Crystal & Symmetry & Case & Functional & Work function φ [eV] \\
\hline
(0001)-oriented rhombohedral AuNi₂Sb₂Sn₂ surface & R3̄m, rhombohedral & 8.8 Å film & PBEsol & 4.52 \\